First-principles data

| Crystal | Space group | Method | Result |
|---|---|---|---|
| Li7NTe2 | Fd-3m | HSE06 with spin-orbit coupling | ΔE_valley (VBM, HSE06) 0.000 meV |
| InSe | P3m1, trigonal | HSE06 with spin-orbit coupling | ΔE_valley (VBM, HSE06) 0.000 meV; difference between the minimum direct gap and the fundamental gap (HSE06+SOC) 0.05 eV |
| BiInSe₃ | P2₁/m, monoclinic | HSE06 with spin-orbit coupling | ΔE_valley (VBM, HSE06) 0.000 meV |
| TlGe₃TeI₅ | P2₁/m, monoclinic | HSE06 with spin-orbit coupling | ΔE_valley (VBM, HSE06) 0.000 meV |
| Ga9Sb7H2Te2 | Amm2 | HSE06 with spin-orbit coupling | ΔE_valley (VBM, HSE06) 0.000 meV; difference between the minimum direct gap and the fundamental gap (HSE06+SOC) 0.16 eV |
| Li₃N | P6/mmm, hexagonal | HSE06 with spin-orbit coupling | ΔE_valley (VBM, HSE06) 0.000 meV |
| CsAu(IO3)4 | P1 | HSE06 with spin-orbit coupling | ΔE_valley (VBM, HSE06) 28 meV; difference between the minimum direct gap and the fundamental gap (HSE06+SOC) 0.04 eV |
| LiBi₃O₄I₂ | Amm2, orthorhombic | HSE06 with spin-orbit coupling | ΔE_valley (VBM, HSE06) 9 meV; difference between the minimum direct gap and the fundamental gap (HSE06+SOC) 0.28 eV |